First-principles data

Crystal & Space group & Method & Volume [Å³ per atom] \\
\hline
Mn5Fe4As2Se5 & C2/m, #12 & r²SCAN & 17.8 \\
LaInTi2O6 & Fm-3m & HSE06 & 12.0 \\
Sc4MgHfOs4 & P4/mmm, #123 & r²SCAN & 18.1 \\
BaZn2Sb2 & Pnma, #62 & r²SCAN & 27.9 \\